formula & space group & functional & remark & log moment slope with log volume & hydrostatic bulk modulus [GPa] \\
\hline
La4IrSi3 & Pmm2 & r2SCAN meta-GGA & - & 2.75 & 68.4 \\
tetragonal RhPd$_{8}$ & I4/mmm & r2SCAN meta-GGA & - & 0.33 & 189 \\
tetragonal Mg$_{4}$HfAu$_{5}$ & P4/mmm & r2SCAN meta-GGA & - & -0.92 & 98.8 \\
TiNbZn6 & P4/mmm & r2SCAN meta-GGA & - & 5.37 & 120 \\
tetragonal MnCoAl$_{2}$ & I4/mmm & r2SCAN meta-GGA & - & 1.17 & 138 \\
tetragonal Ca$_{2}$IrN$_{2}$ & I4/mmm & r2SCAN meta-GGA & - & 1.46 & 88.5 \\
cubic SrCaIr$_{4}$ & F-43m & r2SCAN meta-GGA & - & 3.09 & 169 \\
cubic Ta$_{6}$MnGa & Pm-3 & r2SCAN meta-GGA & - & 2.06 & 183 \\
hexagonal Ni$_{6}$ZnGe & P-6m2 & r2SCAN meta-GGA & - & 2.10 & 200 \\
trigonal Co$_{2}$Al & P-3m1 & r2SCAN meta-GGA & - & 0.88 & 174 \\
orthorhombic EuPtIn & Pnma & r2SCAN meta-GGA & - & 0.04 & 79.9 \\
rhombohedral Y$_{3}$CoNi$_{8}$ & R-3m & r2SCAN meta-GGA & - & 2.28 & 135 \\
tetragonal CeCuSb$_{2}$ & P4/nmm & r2SCAN meta-GGA & - & 0.89 & 65.3 \\
orthorhombic Pr$_{2}$Co$_{3}$Ge$_{5}$ & Ibam & r2SCAN meta-GGA & 4f moments left out & 2.91 & 113 \\
monoclinic MnHfSe$_{4}$ & P2/m & r2SCAN+rVV10 & - & 0.32 & 28.7 \\
tetragonal Sc$_{4}$CoRu & P4/mmm & r2SCAN meta-GGA & - & 0.84 & 78.7 \\
monoclinic Y$_{5}$Au & C2/m & r2SCAN meta-GGA & - & 2.47 & 44.9 \\
orthorhombic Zr$_{2}$CoRh & Pmn2$_{1}$ & r2SCAN meta-GGA & - & 4.11 & 140 \\
trigonal Sr$_{2}$Ca$_{4}$La & P3m1 & r2SCAN meta-GGA & - & 0.01 & 16.6 \\
NiIr5 & Cm & r2SCAN meta-GGA & - & 5.06 & 334 \\
TaRuRhIn & F-43m & r2SCAN meta-GGA & - & 2.55 & 223 \\
tetragonal PtAlCrO$_{6}$ & P4$_{2}$nm & r2SCAN meta-GGA & - & 1.62 & 248 \\
orthorhombic Ba$_{3}$O & Cmme & r2SCAN+rVV10 & - & -0.15 & 9.0 \\
Ni2GaGeO6 & R3 & r2SCAN+U & - & 0.41 & 216 \\